interstitial O in amorphous In-Zn-O with an In/Zn atomic ratio of 5/1, site hosting a peroxide (O–O) dimer at q = 0, O neighbours Zn at 2.02, 2.04 Å and In at 2.26 Å, partner O neighbours In at 2.14, 2.15 Å by hybrid DFT (HSE06) (remark: a learned potential made the glass; not checked against measurements, and a related check on crystals missed; one site in one model; includes a lasting rearrangement of the glass) → charge-state transition level (0/-2) referenced to the VBM 1.39 eV
low-cristobalite SiO2(101) (single-silanol coverage: 4.9 nm⁻²), band of the bend of CH bonded to two C and Ru (mixed with the C-C stretch of CH bonded to two C and Ru; the 3rd highest in wavenumber of 5 such; 2 modes per cell) at the reacting site before the step O-Ru(C5H5)* + HCOOH → O-Ru(O2CH)* + CpH (earlier: RuCp2 binds at O-H and loses Cp as CpH), supercell cross-section 1.6 nm² by r2SCAN+rVV10 → contrib. of named motion to band 78 %
Si0.5Ge0.5(100) passivated with OH on the Si end and H on the Ge end of every dimer, switching sides from one dimer to the next in the row, N atom (in C8H26N4Sn; bonded to 2 C and Sn) of reacted Sn(NMe2)4 (turned into C8H26N4Sn (with H2 from the slab, on Ge)), at a coverage of 0.82/nm² by PBEsol ΔSCF on r2SCAN+rVV10 geometries (remark: not checked against measurements; one random arrangement of the alloy; other products may be lower) → N 1s XPS peak shift in binding energy, referenced to the N site bonded to 2 C and Sn in the gas-phase TDMASn precursor -1.00 eV
α-Al2O3, Ta interstitial, total magnetization (μB): 1 for q = +2, 2 for q = +1 by hybrid DFT (HSE06) (remark: one charge is never the lowest (negative U); such values missed their lab check) → relaxation energy in charge state +2, from the equilibrium geometry of charge state +1 1.10 eV, Huang-Rhys parameter for charge state +2, from the relaxed geometry of charge state +1 12, accepting-mode phonon energy ħΩ for charge state +2, along the +2/+1 configuration coordinate 82 meV, relaxation energy in charge state +1, from the equilibrium geometry of charge state +2 1.10 eV, Huang-Rhys parameter for charge state +1, from the relaxed geometry of charge state +2 12, accepting-mode phonon energy ħΩ for charge state +1, along the +2/+1 configuration coordinate 82 meV
(110)-oriented silicon in which every top surface atom carries one H atom, etch step (*Si)SiH3 → *SiH + SiH2(g) (SiH2 leaving; once the site has reacted with 2 H2), supercell cross-section 1.25 nm² by r2SCAN+rVV10 (remark: its k-points omit Γ, so the gap may be too wide) → pre-reaction highest occupied energy level of the slab with respect to vacuum -5.33 eV, E_LUMO − E_vac of the slab before reaction -3.22 eV
periodically repeated stack of (001)-oriented TiO2 and SiO2 layers on a common anatase lattice, 5 and 1 cation planes in turn, stress-free, space group C2, the ideal anatase cell's axes a ≤ b, single domain at 0 K and fixed strain by DFT-LDA (remark: the same calculation in r2SCAN+rVV10 missed its lab check; functionals give different space groups) → mean static dielectric constant ε0 27.7, ε⊥(ω = 0) normal to the layers 18.4, static dielectric constant along a 32.3, b-axis static dielectric constant 32.3, static relative permittivity along the c axis 18.4
MgZnO2:W (space group Pmc2₁) with W substituting 12.5% of Zn, [W_Zn] = 2.6×10²¹ cm⁻³, ordered alloy, neutral dopant supercell, cell not relaxed after doping (undoped r2SCAN lattice), m site, no spin-orbit by DFT (r2SCAN) (remark: not checked against measurements; the host is distorted throughout the cell; another form is close in energy, and other methods may prefer it; the valence band edge is ill-defined) → calculated mean energy of the 2nd-lowest spin-majority impurity band within the band gap above the VB edge 2.68 eV, calculated lowest energy of the second-lowest majority-spin impurity band in the forbidden gap, measured from the valence-band maximum 2.54 eV, calculated top edge of the second-lowest spin-majority impurity band in the band gap relative to the valence band maximum 2.80 eV, fractional occupancy of the second-lowest impurity band in the band gap, majority spin 100 %, W-projected weight of the second-lowest majority-spin impurity band within the bandgap 73 %, neighbor-atom character around W of the second-lowest in-gap impurity band in the majority-spin channel 15 %
O-doped 4H-SiC (P6₃mc, 3.0×10²¹ cm⁻³, 6.25% of C sites substituted), ordered neutral dopants, h site next to 4 Si, undoped-host r2SCAN lattice, site symmetry Cs, no SOC by LAK on r2SCAN geometries (remark: not checked against measurements; the structure may be peculiar to so small a cell; another form is close in energy, and other methods may prefer it) → calculated mean energy of the in-gap impurity band above the valence band maximum 1.38 eV, calculated energy of the in-gap impurity band bottom with respect to the valence band edge 0.36 eV, calculated energy above the VBM of the top of the impurity band in the bandgap 1.87 eV, electron occupancy of the impurity band in the bandgap 100 %, projection of the in-gap impurity band onto the O atom 5 %, proportion of the impurity-induced gap states on the oxygen atom's nearest neighbours 44 %
ZrO2:(Ge,Ti) in the polar Pca2₁ phase, on 3.12% and 3.12% of cation sites respectively, σ = 0, one Zr30GeTiO64 SQS supercell, coherent polarization reversal with polar/spacer layer exchange by DFT (r2SCAN) (remark: the same calculation in r2SCAN+rVV10 missed its lab check; real films switch at far lower fields) → intrinsic coercive field from the maximum slope of the switching path, forward 6.7 MV/cm, ideal coercive field from the steepest point of the switching energy profile, backward 6.7 MV/cm
supported Mg_3 cluster on W(110) with a half-monolayer (2×1) adlayer of O in 3-fold hollows, lowest-energy structure found, surface reactions included by r2SCAN+rVV10 (remark: it reacts with the surface, and a lower structure may well be missing) → smallest Mg-Mg separation within the cluster 2.80 angstrom, shortest distance to a surface O atom 1.90 angstrom, net atomic charge summed over the cluster, Bader method 4.91 e, Hirshfeld net spin population N↑ − N↓ of the cluster 0.0 μ_B, binding energy of the cluster to the surface, relative to the free cluster in the same frozen geometry (positive if bound) 6.78 eV
bare MgO(100) facet, reaction H2O → OH* + H* (dissociative adsorption), periodic surface cell, 1.41 nm² by rev-vdW-DF2//r2SCAN+rVV10 (remark: not checked against measurements) → E_ads of the unreacted molecule (negative = bound) -0.54 eV
a-InGaO (In:Ga = 2:1), In atom (with a share of the trapped electrons; neighbours O at 2.14, 2.20 and 2.38 Å; nearest metal In at 3.33 Å; 2.53 Å from the defect) at interstitial H (charge -1; as a hydroxyl; nearest metals Ga at 2.4 Å, In at 2.5 Å, In at 2.7 Å, In at 2.9 Å and In at 3.0 Å) by LAK ΔSCF on r2SCAN geometries (remark: not checked against measurements; a learned potential made the glass; the structure isn't a minimum in HSE06; it may ionize in a larger cell; metals trap two of the electrons, and in HSE06 such forms are almost never as stable as charge +1; without the cell's charged background, about 0.2 eV higher per unit of positive charge) → XPS chemical shift ΔEb of the In 3d level relative to its mean in the defect-free film -1.21 eV